## ZrLuSb (I4/mmm, No. 139)
r²SCAN results
E_form: -0.84 eV atom⁻¹